Cs3P2Br7Cl2 in Cm, no. 8 by PBEsol+D3(BJ) (remark: doubtful: it includes the strain energy of another functional's geometry) -> energy relative to the composition-weighted average of Cs3P2Cl9 and Cs3P2Br9 in their P-3m1 forms 6.187 meV atom⁻¹